Simulation summary

compound & space group & system & method & remark & ΔE_sub [eV] \\
\hline
AgCuAl2Te4 & I-4 & P substituting for Te, 1 in 16 & PET-OMAD-S (machine-learned potential) & - & 0.24 \\
cobalt monoboride & #141 & nickel-on-cobalt substitution (Ni_Co), 1 out of 16 & HSE06 & doubtful: it includes the strain energy of another functional's geometry & -0.48 \\
Rb2Sb2Al2O7 & #164 & chlorine-on-oxygen substitution (Cl_O) (5-fold site), 1 out of 14 & r2SCAN & - & 2.85 \\
Fe2TiO5 & C2/c & Co substituting for Fe, 1 in 8 & r2SCAN & - & 1.45 \\
D022 tantalum trialuminide & #139 & nickel-on-tantalum substitution (Ni_Ta), 1 out of 9 & r2SCAN+rVV10 & - & 1.21 \\
GeAs2Te4 & #166 & tungsten-on-germanium substitution (W_Ge), 1 out of 4 & LDA & doubtful: it includes the strain energy of another functional's geometry & 2.81 \\
In3Ga2N5 & I-4m2 & Al substituting for Ga, 1 in 10 & r2SCAN+D3(BJ)-ATM & - & -1.82 \\
NiRh2YB & #10 & oxygen-on-boron substitution (O_B), 1 out of 6 & HSE06 & - & 2.14 \\
Ga8Te2Se5S & #1 & chlorine-on-tellurium substitution (Cl_Te) (site 2 of 2), 1 out of 4 & LDA & doubtful: it includes the strain energy of another functional's geometry & -0.49 \\
half-Heusler RuVSb & #216 & iridium-on-ruthenium substitution (Ir_Ru), 1 out of 8 & PET-OMat-S (machine-learned potential) & - & -0.52 \\
Mo3Ta5 & #12 & niobium-on-tantalum substitution (Nb_Ta) (site 3 of 3), 1 out of 15 & BEEF-vdW & doubtful: it includes the strain energy of another functional's geometry & 0.06 \\
ilmenite NiTiO3 & R-3 & Si substituting for Ti, 1 in 8 & r2SCAN+rVV10 & not the ground state & 1.99 \\
Sc5Ge3 & #193 & ruthenium-on-germanium substitution (Ru_Ge), 1 out of 12 & PET-OMat-S (machine-learned potential) & - & 1.42 \\
GaLa5Te8 & #82 & strontium-on-lanthanum substitution (Sr_La) (site 2 of 2), 1 out of 10 & HSE06 & doubtful: it includes the strain energy of another functional's geometry & 1.34 \\
L12 Fe3Ga & Pm-3m & W substituting for Ga, 1 in 8 & r2SCAN & - & 2.44 \\
HgCd4S3Te2 & #8 & antimony-on-tellurium substitution (Sb_Te) (site 1 of 2), 1 out of 6 & MACE-MPA-0 (machine-learned potential) & - & 1.36 \\
KNaTa2O6 & Fm-3m & Ba substituting for K, 1 in 4 & SevenNet-l3i5 (machine-learned potential) & - & -1.68 \\
WGe2 & I4/mmm & Sb substituting for W, 1 in 9 & SevenNet-0 (machine-learned potential) & - & 2.00 \\
CuTiZr & #129 & vanadium-on-titanium substitution, 1 out of 8 & r2SCAN+rVV10+SOC & doubtful: it includes the strain energy of another functional's geometry & 0.57 \\
chalcopyrite copper aluminium diselenide & - & palladium-on-copper substitution (Pd_Cu), 1 out of 16 & r2SCAN & - & 0.96 \\
GaCoGe & #62 & iron-on-cobalt substitution (Fe_Co), 1 out of 8 & PBEsol & - & 0.26 \\
Co2Al5 & P63/mmc & Cd substituting for Al (next to 10 Al and 3 Co), 1 in 20 & PBEsol & - & 1.07 \\
SnGe4SSe4 & #160 & lead-on-tin substitution (Pb_Sn), 1 out of 4 & LDA & doubtful: it includes the strain energy of another functional's geometry & -0.10 \\
phi-AgIn2 & I4/mcm & Nb substituting for In, 1 in 16 & r2SCAN+SOC & doubtful: it includes the strain energy of another functional's geometry & 1.59 \\
Pt3HfS8 & #12 & bismuth-on-platinum substitution (Bi_Pt) (site 2 of 2), 1 out of 9 & vdW-DF-cx & doubtful: it includes the strain energy of another functional's geometry & 1.11 \\
manganese gallate & #82 & tin-on-gallium substitution (Sn_Ga) (site 2 of 2), 1 out of 10 & r2SCAN & - & 2.69 \\
perovskite GaYO3 & - & zinc-on-gallium substitution (Zn_Ga), 1 out of 8 & r2SCAN+D3(BJ) & doubtful: it includes the strain energy of another functional's geometry & 3.17 \\
silver tetrathiophosphate & #31 & calcium-on-silver substitution (Ca_Ag) (site 2 of 2), 1 out of 12 & PBEsol & - & -2.18 \\
In6NPSb4 & #25 & germanium-on-antimony substitution (Ge_Sb) (site 1 of 2), 1 out of 8 & PET-MAD-S 1.6 (machine-learned potential) & - & 0.72 \\
CdBr2 & - & Zn substituting for Cd in a sheet, 1 in 12 & r2SCAN & - & 0.35 \\
Co7Nb4Ti2 & #160 & hafnium-on-titanium substitution (Hf_Ti) (15-fold site), 1 out of 8 & r2SCAN & - & 0.07 \\
Sn3Ge8Si3 & #8 & indium-on-germanium substitution (In_Ge) (site 5 of 8), 1 out of 16 & PET-MAD-S 1.6 (machine-learned potential) & - & 0.16 \\